r2SCAN on PBEsol geometries predicts that Re solute substituting for Mo at the screw dislocation with Burgers vector 1/2⟨111⟩ in Mo in Im-3m, no. 229 (slip vector 1/2⟨111⟩, line sense along ⟨111⟩, one defect per 8.1 Å of dislocation length) (remark: this method missed its lab check in other metals) has a dislocation binding energy Eb (Eb > 0 means attraction) of 0.09 eV.

LDA gives rutile TiO2 with 1 Ba for Ti and 1 O vacancy in 12 formula units (lowest arrangement found, stress-free, space group P1, the ideal rutile cell's axes a ≤ b) (remark: the same calculation in r2SCAN+rVV10 missed its lab check; the rutile cell is probably only metastable; the rutile cell is partly reconstructed; the rutile cell can't hold a distortion that may lower it; the cell is polar, so this may be a frozen ferroelectric's response; undoped rutile TiO2 comes out much too soft) a wavenumber of the soft transverse optical phonon polarised along a of 168 cm^-1, a soft-mode frequency ωs in the b direction of 168 cm^-1, a soft-mode frequency along the c axis of 96 cm^-1, a fraction of the a-axis ionic permittivity due to the soft mode of 0.21, a b-axis soft-mode contribution normalized to the b-axis ionic dielectric constant of 0.12 and a ratio of the soft-mode dielectric strength to the ionic permittivity along c of 0.15.

HSE06 ΔSCF on r2SCAN+rVV10 geometries gives an O atom (in C4H10AlO; bonded to C and Al; accepting an H bond from O) of the adsorbed product of the step O-H* + AlMe2(OiPr) → O-AlMe(OiPr)* + CH4 on α-cristobalite SiO2(101) slab with single (Q3) silanols at a coverage of 4.9 nm⁻² (surface coverage 0.61 nm⁻²) (remark: its lab check passed, but had no case like this; the product may have lower forms) an O 1s core ionization energy (relative to the vacuum level of the surface with no adsorbate, calibrated using one experimental peak) of 536.70 eV and an O 1s relative binding energy (substrate line set to zero) of -1.25 eV.

rev-vdW-DF2 predicts that CNC(CH2)NC(ads) on N-precovered Ru(0001) with an N areal density of 3.9 × 10^14 cm⁻² (surface cell area 1.02 nm²) (remark: the layer rearranges into a higher form than its reference, and a lower one may exist; the search may have missed a lower arrangement of the layer) has a total net Bader charge summed over the adsorbate atoms of -1.23 e, a Δφ on adsorption of -0.03 eV and a highest harmonic vibrational frequency of the adsorbate of 3092 cm^-1.

HSE predicts that the H_i–V_N pair in 2H-AlN (lowest-energy configuration for each charge state) (remark: not checked against measurements) has an ε(0/-1) − Ev of 4.77 eV, a shift per unit pressure of the (0/-1) defect level measured from the valence band edge, ET − EV of 7 meV/GPa and a linear pressure coefficient of E_CBM − ε(0/-1) of 37 meV/GPa.

r2SCAN with half a core hole gives an O atom (neighbours Zn at 1.91 Å (which has 4 O), Zn at 1.96 Å (4 O), In at 2.09 Å (5 O)) in amorphous InGaZnO4 of low density (4.75 g/cm³) (defect-free, quenched sample 2, 1 eV broadening, energy scale calibrated to ZnO's measured peak) (remark: such values missed their lab check; a learned potential made the glass) an O K-edge absorption onset at a cross section of 0.25 Mb of 531.12 eV, an O K-edge XAS intensity-weighted average energy (IWAE, 528–548 eV) of 538.59 eV and an oxygen K-shell absorption peak energy Ep (only peak) of 535.3 eV.

r2SCAN+rVV10 predicts that the reaction N-H* + Hf(NMe2)4 → N-Hf(NMe2)3* + HNMe2 (Hf(NMe2)4 = tetrakis(dimethylamido)hafnium) at a full inhibitor layer of (dimethylamino)trimethylsilane (bound by SiMe3(NMe2) + H* → SiC3H9* + C2H7N; 2.0 per nm²), less one molecule per cell, on β-Si3N4(0001) with 6.0 OH and 6.0 NH per nm² (1.50 nm² cell) (remark: not checked against measurements; an unconfirmed saddle; other bonds change too; the slab has a lower form) has a TS energy relative to separated reactants of -0.03 eV, a barrier height measured from the adsorbed state of 1.33 eV and an ETS(inhibited) − ETS(uninhibited), each at its best site of 0.32 eV.

r2SCAN+rVV10 gives an unsupported (-111) nanosheet comprising 5 cationic layers of m-HfO2 (P21/c) (4 × (O → 2 F) per face per cell, cell area 44 Å²) (remark: not checked against measurements) an interlayer separation Δz between cation planes 1 and 2 (plane 1 at the surface, two-face average) of 3.308 Å and an interlayer separation Δz between cation planes 2 and 3 (plane 1 at the surface, two-face average) of 3.138 Å.

RPBE//rev-vdW-DF2 gives H transfer from adsorbed NH3 to adsorbed acac, giving Hacac* + NH2*, on Rh(111) (Hacac: acetylacetone (enol), acac: acetylacetonate) (remark: not checked against measurements) an energy of reaction with all species adsorbed separately of 0.36 eV.

r2SCAN+rVV10 on rev-vdW-DF2 geometries predicts that an ordered monolayer of the alkyne C8H6 (Si-H* + R-C≡CH → Si-CH=CHR*, R = phenyl) on H–Si(111) (one H on each surface Si) (packing density 5.21 molecules/nm², 2 per supercell) (remark: this kind of calculation missed its lab check; such changes were mostly too negative) has a WF shift vs. uncoated substrate (flat-band vacuum-level step) of -1.18 eV.

r²SCAN predicts that H_O (one H on an O site) in amorphous In-Sn-Zn oxide with In:Sn:Zn = 3:1:2 (H bound to a pair of In atoms at distances of 1.90 and 2.05 Å, q = +1, no O closer to H than the one at 2.67 Å) (remark: a learned potential made the glass; this method's wavenumbers just missed their lab check) has a wavenumber of the stiffest harmonic H mode of 1329 cm^-1 and a Bader charge of the hydrogen atom of -0.47 e.

CCSD(T)//ωB97X-D3(BJ) predicts that the gas-phase dissociative ionization e⁻ + PH2(NHMe) → PH(NHMe)⁺ + H + 2 e⁻ (remark: not checked against measurements) has a 0 K thermochemical threshold energy of 10.11 eV.